DFT results

## Sr2CrZrO6 in I4/m
r2SCAN+U results
11 component of the elastic stiffness tensor in Voigt notation: 294 GPa
12 component of the elastic stiffness tensor in Voigt notation: 107 GPa
13 component of the elastic stiffness tensor in Voigt notation: 108 GPa
33 component of the elastic stiffness tensor in Voigt notation: 329 GPa
44 component of the elastic stiffness tensor in Voigt notation: 87.0 GPa
66 component of the elastic stiffness tensor in Voigt notation: 125 GPa